Calculated properties

LiZr3Ir4 (I4/mmm) by r2SCAN meta-GGA -> interband imaginary permittivity ε″ at 3 eV 15, interband imaginary permittivity ε″ at 5 eV 15
La$_3$Au$_8$Sn$_3$ (C2/m) by r2SCAN meta-GGA -> mean atomic volume 22.9 A^3/atom